At the RPBE//rev-vdW-DF2 level, the surface reaction cyclo[CCHCH2CH2CHCH](ads) → cyclo[CCHCH2CHCHCH](ads) + H(ads) on Co(0001) shows an energy barrier for the surface reaction from the adsorbed initial state of 0.45 eV. According to rev-vdW-DF2, the reaction Ni(acac)* → Ni* + acac* on Si-terminated NiSi2(111) (acac: acetylacetonate) (remark: this method missed its lab check; the barrier may be far too high, as the path may not begin at the reactant's lowest pose; an earlier saddle may be higher) has an energy barrier for the surface reaction from the adsorbed initial state of 0.74 eV. According to r2SCAN+rVV10//rev-vdW-DF2, the decomposition SiFN(CH3)2* → SiN(CH3)2* + F* over Si-terminated IrSi(011), indexed with b < a < c (remark: the same calculation in rev-vdW-DF2 missed its lab check) has an energy barrier for the surface reaction from the adsorbed initial state of 1.01 eV. At the rev-vdW-DF2 level, the reaction Al(hfac)Cl* → Al(hfac)* + Cl* on Al-terminated θ-CuAl2(001) (hfac: hexafluoroacetylacetonate) (remark: this method missed its lab check) shows an energy barrier for the surface reaction from the adsorbed initial state of 0.80 eV. According to optB88-vdW//rev-vdW-DF2, the reaction CH3NCH* → CH3NC* + H* on Mo(111) (remark: the same calculation in rev-vdW-DF2 missed its lab check) has an energy barrier for the surface reaction from the adsorbed initial state of 0.37 eV. At the optB88-vdW//rev-vdW-DF2 level, the H-transfer step from adsorbed C2H5 to the Ru(10-15) surface, C2H5* → C2H4* + H* (remark: the same calculation in rev-vdW-DF2 missed its lab check) shows an energy barrier for the surface reaction from the adsorbed initial state of 0.12 eV. According to r2SCAN+rVV10//rev-vdW-DF2, the reaction N2* → 2 N* on Co/Si-terminated CoSi2(110) (remark: the same calculation in rev-vdW-DF2 missed its lab check; a much lower path may exist) has an energy barrier for the surface reaction from the adsorbed initial state of 1.90 eV and a transition-state level on the energy profile, with the gas-phase reactant as zero of 1.19 eV. At the r2SCAN+rVV10//rev-vdW-DF2 level, the cleavage of BH* to B* + H* on Rh(111) with a preadsorbed F adlayer of areal density 13.9 nm⁻² (surface cell area 1.01 nm²) (remark: the same calculation in rev-vdW-DF2 missed its lab check on clean surfaces' barriers; an adsorbed state may be short-lived; only an estimate, as no saddle converged; the slab's lower magnetic state isn't used) shows an energy barrier for the surface reaction from the adsorbed initial state of 1.91 eV. At the optB88-vdW//rev-vdW-DF2 level, the elementary step Ta(NH2)Br5* → Ta(NH)Br5* + H* on the N-terminated (10-11) surface of ε-phase TaN (remark: the same calculation in rev-vdW-DF2 missed its lab check; a lower path, on which other bonds change too, may exist; the barrier may be far too high, as the path may not begin at the reactant's lowest pose) shows an energy barrier for the surface reaction from the adsorbed initial state of 0.78 eV. At the optB88-vdW//rev-vdW-DF2 level, the dissociation of adsorbed SiF3CH3 into adsorbed CH3 and SiF3 on the Si-terminated C54 TiSi2(111) surface (remark: the same calculation in rev-vdW-DF2 missed its lab check) shows an energy barrier for the surface reaction from the adsorbed initial state of 1.65 eV and a transition-state level on the energy profile, with the gas-phase reactant as zero of 1.29 eV. According to RPBE//rev-vdW-DF2, the decomposition of CH2* into CH* and H* over the Mo/Si-terminated (110) facet of MoSi2 in its tetragonal phase has an energy barrier for the surface reaction from the adsorbed initial state of 0.20 eV. At the rev-vdW-DF2 level, the decomposition of adsorbed SiH2OCH(CH2N(CH3)2)(CH3) to adsorbed SiHOCH(CH2N(CH3)2)(CH3) and adsorbed H over Ni(111) (remark: this method missed its lab check) shows an energy barrier for the surface reaction from the adsorbed initial state of 0.03 eV.